First-principles data

YAgTe2 [I-42d] by PET-OMat-S (machine-learned potential) -> formation energy -0.8 eV per atom
Sc4AlGaN6 [P4/mmm], 1 + 1 superlattice by GGA-PBEsol -> formation energy -1.6 eV per atom
Ni2SbAs [P-6m2] by GGA-PBE (remark: doubtful: it includes the strain energy of another functional's geometry) -> formation energy -0.2 eV per atom
Mo2VTaTi2 [Pmma], SL with (m, n) = (2, 2) by PET-OMAD-S (machine-learned potential) -> formation energy 0.1 eV per atom
H2Cd2O2BrCl [P3m1], 1 + 1 superlattice by LDA (remark: doubtful: it includes the strain energy of another functional's geometry) -> formation energy -1.3 eV per atom
ordered Hf0.5Ti0.5VCN [P4/mmm], SL with (m, n) = (2, 2) by GGA-PBEsol -> formation energy -1.0 eV per atom
NbTaSrLi2O7 [P4/mmm], SL with (m, n) = (2, 2) by GGA-PBE -> formation energy -2.8 eV per atom
In2CuAg5 [Pmm2] by PET-MAD-S 1.6 (machine-learned potential) -> formation energy 0.0 eV per atom
Ni3Co3RuFe [P-4m2], SL with (m, n) = (1, 1) by GGA-PBEsol (remark: doubtful: it includes the strain energy of another functional's geometry) -> formation energy 0.1 eV per atom
LiB [P63/mmc] by GGA-PBE (remark: doubtful: it includes the strain energy of another functional's geometry) -> formation energy -0.2 eV per atom
Si3Ge3Sn2 [Pm], 1 + 1 superlattice by GGA-PBEsol -> formation energy 0.1 eV per atom
Co2HfGe [P4/mmm] by r²SCAN (remark: doubtful: it includes the strain energy of another functional's geometry) -> formation energy -0.1 eV per atom
CdMg2AsP [P-4m2], SL with (m, n) = (2, 2) by GGA-PBEsol -> formation energy -0.4 eV per atom
Ti2SSe2Te [Pm] by rev-vdW-DF2 -> formation energy -1.0 eV per atom
MnCdAsI [P3m1] by r2SCAN+rVV10 (remark: doubtful: it includes the strain energy of another functional's geometry) -> formation energy -0.4 eV per atom
LiBiSn2O6 [R3] by GGA-PBEsol -> formation energy -1.6 eV per atom
VTiSiGe [Pmmm], SL with (m, n) = (2, 2) by GGA-PBEsol -> formation energy -0.4 eV per atom
Co2PdPtNi2 [P3m1], 1 + 1 superlattice by GGA-PBEsol -> formation energy 0.0 eV per atom
ordered AlP0.75As0.25 [Amm2] by PET-OMat-S (machine-learned potential) -> formation energy -0.6 eV per atom
ordered ScTa0.5Nb0.5RuFe [Pma2], SL with (m, n) = (2, 2) by LDA (remark: doubtful: it includes the strain energy of another functional's geometry) -> formation energy -0.4 eV per atom
CuCoAs4 [P-1] by LDA -> formation energy -0.1 eV per atom
ordered MgS0.5Se0.5 [R3m] by GGA-PBEsol -> formation energy -1.3 eV per atom
InAlPBr [Pm], SL with (m, n) = (2, 2) by revTPSS (remark: doubtful: it includes the strain energy of another functional's geometry) -> formation energy -0.2 eV per atom
ordered Hf0.5Zr1.5CN [Pmm2], SL with (m, n) = (2, 2) by rSCAN (remark: doubtful: it includes the strain energy of another functional's geometry) -> formation energy -1.6 eV per atom
Hf3O [P6322] by GGA-PBE (remark: doubtful: it includes the strain energy of another functional's geometry) -> formation energy -1.4 eV per atom
WGe2 [I4/mmm] by GGA-PBE -> formation energy 0.1 eV per atom
CoPdNi2Ge2Si2 [Pmm2], 2 + 2 superlattice by SevenNet-0 (machine-learned potential) (remark: doubtful: it relaxed to a cell whose proportions differ from the given one's by over 8%) -> formation energy -0.3 eV per atom
PdNiSi2 [Pmmn] by optB88-vdW -> formation energy -0.3 eV per atom
antiperovskite Mn3GaC [Pm-3m] by LDA -> formation energy -0.1 eV per atom
NiCoFeMn [Pmmm], SL with (m, n) = (2, 2) by PET-OMat-S (machine-learned potential) -> formation energy 0.0 eV per atom
ordered HfGe0.5Si0.5S [P-4m2] by PET-OMat-S (machine-learned potential) -> formation energy -1.1 eV per atom
RuPtNi2Ge4 [Pm] by LDA (remark: doubtful: it includes the strain energy of another functional's geometry) -> formation energy -0.4 eV per atom